First-principles data

[LAK on r2SCAN geometries] Si₃Ge:Bi (P-4m2, [Bi] = 1.9×10²⁰ cm⁻³, 0.521% of Si sites), ordered alloy, periodic neutral dopants, 2Si+2Ge neighbor site, undoped r2SCAN lattice parameters, site sym. mm2, w/o SOC (remark: not checked against measurements; another form is close in energy, and other methods may prefer it): electron–dopant coupling strength (RMS matrix element × cell volume, Δk = 0.40 Å⁻¹, 0.20 eV from the CB edge) = 84 eV Å³
[TASK on r2SCAN geometries] Bi-substituted GaN (P63mc, N-site dopant fraction 2.78%, dopant concentration 1.2×10²¹ cm⁻³), periodically repeated neutral dopants, lattice constants fixed at the undoped r2SCAN values, no SOC (remark: not checked against measurements): electron–dopant coupling strength (RMS matrix element × cell volume, Δk = 0.61 Å⁻¹, 1.21 eV from the CB edge) = 85 eV Å³
[LAK on r2SCAN geometries] Si3Ge (P-4m2) with As on 1.04% of the Si sites (3.8×10²⁰ cm⁻³), ordered alloy, periodic array of neutral dopants, site beside 2 Si and 2 Ge, at the undoped r2SCAN lattice, site symmetry mm2, no spin-orbit coupling (remark: not checked against measurements; another form is close in energy, and other methods may prefer it): electron–dopant coupling strength (RMS matrix element × cell volume, Δk = 0.57 Å⁻¹, 0.21 eV from the CB edge) = 19 eV Å³
[LAK on r2SCAN geometries] α-Ga2O3 (R-3c) with In on 6.25% of the Ga sites (2.6×10²¹ cm⁻³), periodic array of neutral dopants, at the undoped r2SCAN lattice, no spin-orbit coupling (remark: not checked against measurements): electron–dopant coupling strength (RMS matrix element × cell volume, Δk = 0.86 Å⁻¹, 1.91 eV from the CB edge) = 20 eV Å³
[TASK on r2SCAN geometries] InGaZnO4 (R3m) with Lu on 11.1% of the Zn sites (1.4×10²¹ cm⁻³), crystal with Ga and Zn in separate layers, periodic array of neutral dopants, at the undoped r2SCAN lattice, no spin-orbit coupling (remark: not checked against measurements): electron–dopant coupling strength (RMS matrix element × cell volume, Δk = 0.73 Å⁻¹, 1.51 eV from the CB edge) = 8 eV Å³
[r2SCAN meta-GGA] sulfur-doped c-BN (F-43m) (S on 1.56% of N sites, 1.3×10²¹ S atoms per cm³), periodically repeated neutral dopants, lattice constants fixed at the undoped r2SCAN values, no SOC (remark: not checked against measurements): electron–dopant coupling strength (RMS matrix element × cell volume, Δk = 1.74 Å⁻¹, 0.00 eV from the CB edge) = 12 eV Å³
[TASK on r2SCAN geometries] α-Ga2O3 (R-3c) with Hf on 6.25% of the Ga sites (2.6×10²¹ cm⁻³), periodic array of neutral dopants, at the undoped r2SCAN lattice, no spin-orbit coupling (remark: not checked against measurements): electron–dopant coupling strength (RMS matrix element × cell volume, Δk = 0.86 Å⁻¹, 1.91 eV from the CB edge) = 24 eV Å³
[LAK on r2SCAN geometries] heavily S-doped In₂O₃ (Ia-3) with 2.08% substitution on the O sublattice (9.5×10²⁰ cm⁻³), periodically repeated neutral dopants, lattice constants fixed at the undoped r2SCAN values, no SOC (remark: not checked against measurements): electron–dopant coupling strength (RMS matrix element × cell volume, Δk = 0.62 Å⁻¹, 1.21 eV from the CB edge) = 34 eV Å³
[TASK on r2SCAN+rVV10 geometries] 2H-WSe₂ (space group P63/mmc) doped with 2.0×10²¹ cm⁻³ tellurium occupying 6.25% of the selenium sites, layered crystal in bulk form, neutral dopant superlattice, r2SCAN+rVV10 cell parameters of the undoped host, SOC excluded (remark: not checked against measurements): electron–dopant coupling strength (RMS matrix element × cell volume, Δk = 1.10 Å⁻¹, 0.03 eV from the CB edge) = 9 eV Å³
[TASK on r2SCAN geometries] Si3Ge (P-4m2) with Pb on 2.08% of the Si sites (7.5×10²⁰ cm⁻³), ordered alloy, periodic array of neutral dopants, site beside 2 Si and 2 Ge, at the undoped r2SCAN lattice, site symmetry mm2, no spin-orbit coupling (remark: not checked against measurements; another form is close in energy, and other methods may prefer it): electron–dopant coupling strength (RMS matrix element × cell volume, Δk = 0.57 Å⁻¹, 0.21 eV from the CB edge) = 58 eV Å³
[LAK on r2SCAN geometries] Al-doped CdTe (F-43m, 9.0×10²⁰ cm⁻³, 6.25% of Cd sites substituted), periodic dopant array, charge state q = 0, cell fixed to the undoped r2SCAN+rVV10 lattice, no SOC (remark: not checked against measurements): electron–dopant coupling strength (RMS matrix element × cell volume, Δk = 0.96 Å⁻¹, 1.06 eV from the CB edge) = 45 eV Å³
[LAK on r2SCAN geometries] CdTe (F-43m) with I on 1.56% of the Te sites (2.3×10²⁰ cm⁻³), periodic array of neutral dopants, at the undoped r2SCAN+rVV10 lattice, no spin-orbit coupling (remark: not checked against measurements): electron–dopant coupling strength (RMS matrix element × cell volume, Δk = 0.42 Å⁻¹, 0.82 eV from the CB edge) = 76 eV Å³